a-InGaZnO (In:Ga:Zn = 1:1:2), In atom (neighbours O at 2.04, 2.09, 2.14, 2.22 and 2.27 Å; nearest metal Ga at 2.99 Å; 2.83 Å from the defect) at interstitial H (charge +1; as a hydroxyl; nearest metals In at 2.5 Å, In at 2.6 Å, Zn at 2.7 Å, In at 2.8 Å and Zn at 2.8 Å) | DFT (r2SCAN) (remark: not checked against measurements; a learned potential made the glass; without the cell's charged background, about 0.2 eV higher per unit of positive charge; with the core hole its sign may differ) | initial-state In 1s core-level shift (CLS) from the mean In binding energy in the defect-free film 0.19 eV | initial-state indium 1s core-electron binding energy minus that of the same atom without the defect 0.32 eV
shorted MIM structure with TiN(001) plates and a (001)-oriented P4mm PbTiO₃ insulator, 16 cation planes thick, ending in TiO2 below and PbO above, rock-salt TiN strained to fit the film, abrupt single-domain model, polarized toward the top interface, planes counted from the interface that the polarization points away from | r2SCAN+rVV10 (remark: not checked against measurements; the electrode is strained by up to 8.1%) | mean cation Bader charge q_Bader in cation plane 7 2.28 e | mean cation Bader charge q_Bader in cation plane 8 1.43 e | mean cation Bader charge q_Bader in cation plane 9 2.28 e | mean cation Bader charge q_Bader in cation plane 10 1.43 e | mean cation Bader charge q_Bader in cation plane 11 2.28 e | mean cation Bader charge q_Bader in cation plane 12 1.43 e
reaction cymene* → cyclo[C(CH(CH2)(CH3))CHCHC(CH3)CHCH]* + H* on Ru(10-15), cymene: p-cymene | harmonic transition-state theory on RPBE//rev-vdW-DF2 | log10 of the forward rate coefficient in s⁻¹ at 200 °C 9.1 | log10 of the forward rate coefficient in s⁻¹ at 300 °C 9.8 | log10 of the forward rate coefficient in s⁻¹ at 400 °C 10.3 | 300 °C reverse rate constant per site at unit coverages, log10(k/s⁻¹) 4.9 | log10 of the reaction probability per gas-surface collision at 300 °C -4.1
InGaZnO₄ (amorphous, low density, 5.53 g/cm³), O atom (bonded to 1 In, 1 Ga and 1 Zn; 2.55 Å from the defect) at an O vacancy holding two H (charge 0; as two H on metals; the missing O was bonded to 2 In and 2 Zn; nearest metals In at 2.0 Å, Zn at 2.2 Å, In at 2.3 Å, Zn at 2.5 Å and Zn at 3.5 Å) | HSE06 on r2SCAN geometries (remark: such values missed their lab check; a learned potential made the glass) | electric quadrupole coupling constant C_Q of the O-17 nucleus 5.35 MHz
reaction Ir(Me-amd)(CO)2(g) + 1/4 O2(g) → Ir(s) + CH3NC(CH3)NCH2(g) + 2 CO(g) + 1/2 H2O(g), Me-amd: N,N'-dimethylacetamidinate | optB88-vdW//rev-vdW-DF2 (remark: this method missed its lab check, putting depositions too far uphill) | ΔE_rxn (electronic) 1.36 eV | reaction Gibbs energy at 200 °C with all gaseous species at partial pressures of 1 bar -0.34 eV | reaction Gibbs energy at 300 °C with all gaseous species at partial pressures of 1 bar -0.66 eV | reaction Gibbs energy at 400 °C with all gaseous species at partial pressures of 1 bar -0.97 eV
a-Ta₂O₅ with an OH site density of 4.7 sites/nm², full inhibitor layer of bis(dimethylamino)dimethylsilane (bound by SiMe2(NMe2)2 + H* → SiC4H12N* + C2H7N), 1.27 nm² cell, 3.1 molecules per nm² | r2SCAN+rVV10 (remark: one patch of a glass that a learned potential made; the slab has a lower form) | diameter of the largest hole left once the weakest-bound molecule is removed 3.5 Å | fraction of surface area covered by the molecules' vdW spheres 0.97 | diameter of the largest pinhole in the layer 0.6 Å | mean z_top of the molecules above the surface 4.3 Å
porous organosilicate glass (SiCOH) with two methyl groups to three Si (modelled as Si27C18O45H54), reaction Si-O + H2O → Si-OH + H-O of one molecule with one Si-O bond, at one 1.62 Å bond picked as typical, with the attacked Si bonded to 3 O and 1 C, and the leaving O to 2 Si at an angle of 141° to the bond | transition-state theory on r2SCAN+rVV10 (remark: not checked against measurements; the glass is a bond-switching model; no tunnelling or back reaction) | decadic logarithm of the kinetic prefactor in s⁻¹ with the zero-point vibrational term at 900 °C 11.9
GaN [P63mc], P on N's site at the threading screw (c-type) dislocation, Burgers vector [0001], line along [0001], lowest core structure found, one defect per 10.4 Å of line | DFT (r2SCAN) (remark: this method missed its lab check in Si; the core shifts or is rebuilt, so it depends on the defects' spacing) | defect–dislocation binding energy at midgap EF, q = +2 at the core and q = 0 in the bulk, positive for attraction 3.20 eV | Eb to the dislocation (q = +1, Eb > 0 attractive) 4.39 eV | Eb to the dislocation (q = 0, Eb > 0 attractive) 3.11 eV
borosilicate glass with four B for every 15 Si, containing one interstitial Co atom, charge 0, mean over cells' lowest sites | HSE06 on r2SCAN geometries (remark: not checked against measurements; the glass is a bond-switching model) | dissolution energy with respect to a free Co atom -0.39 eV
amorphous oxide of In and Zn in the atomic ratio 1:3, O atom (bonded to 1 In and 3 Zn; 3.60 Å from the defect) at an O vacancy holding one H (charge -1; as H on metal; the missing O was bonded to 1 In and 3 Zn; nearest metals Zn at 1.5 Å, Zn at 2.0 Å, Zn at 2.1 Å, In at 2.1 Å and In at 3.5 Å) | HSE06 on r2SCAN geometries (remark: such values missed their lab check; a learned potential made the glass; it may ionize in a larger cell; metals trap two of the electrons, and in HSE06 such forms are almost never as stable as charge +1) | electric quadrupole coupling constant C_Q of the O-17 nucleus 2.33 MHz
MoSi₂ (C11b) (211) twin boundary with P on Si sites, most stable site, one solute atom per 0.85 nm² | DFT (r2SCAN) | d_min(P-Si) at the P solute 2.29 Å | d_min(P-Mo) at the P solute 2.47 Å | Q_Bader(P solute) -1.02 e | Voronoi atomic volume of segregated P 13.8 Å^3
Al₃Sc [Pm3̄m], Ar_Al | RPBE (remark: not checked against measurements) | formation energy relative to the most stable Ar site in the extreme Al-rich limit, where a native defect has zero formation energy 1.72 eV | formation energy relative to the most stable Ar site in the extreme Sc-rich limit, where a native defect has zero formation energy 0.00 eV | formation energy relative to the most stable Ar site, at the midpoint of the chemical potential range 0.24 eV
gas-phase reaction ZnHEt → ZnH2 + C2H4 | r2SCAN-D4//PBE0-D3(BJ) (remark: not checked against measurements) | enthalpy of reaction at 298 K 110.0 kJ mol⁻¹
tetragonal P42/nmc Hf₀.₅Zr₀.₅O₂ with Ge substituting 6.25% of the cations, clamped to the polar phase's (001) plane at +1% biaxial strain, in its own lowest orientation, one quasi-random Hf15Zr15Ge2O64 cell | r2SCAN+rVV10 (remark: the tetragonal cell is distorted, and is tetragonal only on average) | mean Born dynamical charge of Ge 3.95 e | mean Born dynamical charge of Hf 5.21 e | mean Born dynamical charge of Zr 5.30 e | mean Born dynamical charge of O -2.59 e
amorphous form of In₂O₃, In atom (bonded to 5 O and 1 H; to 5 O without the defect; 2.21 Å from the defect) at an O vacancy holding one H (charge +1; as H on metal; the missing O was bonded to 4 In; nearest metals In at 2.0 Å, In at 2.5 Å, In at 2.6 Å, In at 3.0 Å and In at 3.7 Å) | HSE06 on r2SCAN geometries (remark: such values missed their lab check, which had only other elements; a learned potential made the glass) | indium-115 quadrupolar coupling C_Q 334 MHz
O vacancy with added 2 H near the interface of Si4O5N2 on Si(001), 0.3 Å into the amorphous Si4O5N2 from interface 1 | DFT (r2SCAN) (remark: one site in one model; not checked against measurements) | energy change on passivation, with atoms exchanged with H₂ molecules and the Fermi level at the centre of the silicon band gap (negative if energy is released) -0.57 eV
reaction W(CO)₄(PH₃)⁺(g) → W(CO)₃(PH₃)⁺(g) + CO(g) | ωB97M-V//ωB97X-D3(BJ) (remark: not checked against measurements; far from the other functionals) | reaction energy for dissociation at 0 K 1.73 eV
Al5Mo [R-3c], off-center Cl on Al's site, the 18e Al site | LAK + defect scattering theory (remark: not checked against measurements) | isotropic average of the dilute-limit defect resistivity per at.% 23.9 μΩ cm per at.%
bare Al(111), reaction MoO2Cl2 → MoOCl2* + O* (dissociative adsorption), 1.10 nm² cell | r2SCAN+rVV10 (remark: this method missed its lab check on barriers; a barrierless path may exist; a higher saddle may lie on the way; a lower path may exist; other bonds change too; the saddle covers only a later part of the step) | apparent activation energy (TS relative to the separated reactants) -2.95 eV | reverse barrier height Eb,rev 1.14 eV
AlCp(N(CH₃)₂)2(ad) → Al(N(CH₃)₂)2(ad) + Cp(ad) on IrAl(110) (Al/Ir-terminated) | rev-vdW-DF2 (remark: this method missed its lab check; the barrier may be too low, as DFT didn't follow the whole path) | activation energy from the adsorbed reactant 0.51 eV | Ea,app (from the gas-phase reactant) -3.11 eV
L21 GeNi₂Zn | r2SCAN + Boltzmann transport (remark: this method missed its lab check; the mean free path is too short for Boltzmann transport to be reliable) | electron mean free path λ at 295 K, from the ρλ product and the phonon-limited resistivity 5.05 nm | current-weighted mean electron scattering length λ_mfp at 295 K 6.75 nm
oxygen vacancy near the a-HfO₂/a-InGaZnO₄ interface, 0.1 Å into the amorphous InGaZnO4 from interface 2, total charge +2, reaction: H in the O vacancy + H on a nearby anion → the vacancy + H2 | HISS (remark: one path at one site in one model; not checked against measurements) | back-reaction barrier, Eb,rev 0.14 eV
bare β-phase Ga₂O₃ (010) surface, reaction HfCl4 → HfCl3* + Cl* (dissociative adsorption), 1.37 nm² cell | transition-state theory on RPBE//r2SCAN+rVV10 (remark: r2SCAN+rVV10 missed its lab check on barriers) | log10(k/s⁻¹) from the adsorbed state at 100 °C 10.6 | log10(k/s⁻¹) from the adsorbed state at 200 °C 11.0 | log10(k/s⁻¹) from the adsorbed state at 300 °C 11.2 | log10(k/s⁻¹) from the adsorbed state at 400 °C 11.4
Ta((CH3)3CN)(N(CH3)2)N adsorbed on N-terminated ε-TaN(10-11) | optB88-vdW//rev-vdW-DF2 (remark: the same calculation in rev-vdW-DF2 missed its lab check) | formation energy (reference phases: Ta(s), CH₄(g), NH₃(g), H₂(g)) -0.14 eV